Calculations on AgCd2GaS4 (I-42m) with r²SCAN yield an effective mass of electrons of 0.16 m_0.
Calculations on CaBiTe3 (C2/m) with vdW-DF3-opt2 yield an effective mass of electrons of 0.35 m_0.
Calculations on Ca2PN3 (Cmc21) with PBEsol yield an effective mass of electrons of 0.82 m_0.
With LDA, we obtain for Y3O4I (P4/mmm) an effective mass of electrons of 0.97 m_0.
With GAM, we obtain for YScLu4Ta2O14 (C2/m) an effective mass of electrons of 1.20 m_0.
With WC, we obtain for Ag2ZnCl4 (I-4) an effective mass of electrons of 0.46 m_0.
Calculations on CsRb3TeSe (I212121) with r²SCAN yield an effective mass of electrons of 0.33 m_0.
With r²SCAN, we obtain for NaCaCdBi (F-43m) (remark: doubtful: the gap is so narrow that the bands may be inverted) an effective mass of electrons of 0.15 m_0.
Calculations on Cs4AuBr2Cl (P2/m) with mBEEF (remark: doubtful) yield an effective mass of electrons of 0.71 m_0.
Calculations on Sn2F3Br (Cmcm) with r2SCAN+SOC yield an effective mass of electrons of 0.49 m_0.
Calculations on Rb2HfClBr5 (I4mm) with r2SCAN+D3(BJ) (remark: doubtful) yield an effective mass of electrons of 1.30 m_0.
With r2SCAN+D3(BJ), we obtain for ZrP2O6F2 (P-3m1) (remark: doubtful) an effective mass of electrons of 1.13 m_0.
With vdW-DF2, we obtain for Sn2Pt2S6TeSe (Cm) an effective mass of electrons of 0.45 m_0.
Calculations on Ti3TeO5 (P31m) with GFN1-xTB (tight binding) (remark: doubtful: it relaxed to a cell whose proportions differ from the given one's by over 8%) yield an effective mass of electrons of 3.11 m_0.
Calculations on Ca3SeTe2 (Immm) with LDA (remark: doubtful) yield an effective mass of electrons of 0.34 m_0.
Calculations on PbGeO4 (P-421m) with HISS yield an effective mass of electrons of 0.22 m_0.
Calculations on Ag2AuTlTiTe4 (P-42m) with r²SCAN yield an effective mass of electrons of 1.51 m_0.
With r²SCAN, we obtain for MgCu2O4 (Pmna) an effective mass of electrons of 1.22 m_0.
With PBEsol, we obtain for BaSr3Br4I4 (I4mm) an effective mass of electrons of 0.47 m_0.
With EV93, we obtain for Na2LiTaS4 (P-42m) (remark: doubtful) an effective mass of electrons of 1.87 m_0.
Calculations on LiPbNO (R3m) with TASK yield an effective mass of electrons of 0.12 m_0.
Calculations on RbIrS2 (R3m) with WC yield an effective mass of electrons of 0.41 m_0.
Calculations on Be2Sn2P3Bi (C2) with LAK yield an effective mass of electrons of 0.49 m_0.
Calculations on MgGa2PbN4 (I-42m) with TM yield an effective mass of electrons of 0.09 m_0.
With PBEsol, we obtain for CaAl4As4Se (R3m) an effective mass of electrons of 0.12 m_0.
With MVS, we obtain for Al2BN2P (Imm2) an effective mass of electrons of 0.33 m_0.
With r2SCAN+rVV10, we obtain for Ba4SnSiTe8 (Pm) an effective mass of electrons of 0.55 m_0.
With PBEsol, we obtain for Rb2SeCl4I2 (I4/mmm) an effective mass of electrons of 0.28 m_0.
With PBEsol, we obtain for InGaAl3P5 (R3m) an effective mass of electrons of 0.35 m_0.
With HSE06, we obtain for Al2Ga3N3O3 (Pmm2) an effective mass of electrons of 0.30 m_0.
With LDA, we obtain for Zn2PCl2 (C2/m) an effective mass of electrons of 0.36 m_0.
Calculations on Al5As4Sb (I-4) with MGGAC (remark: doubtful) yield an effective mass of electrons of 0.33 m_0.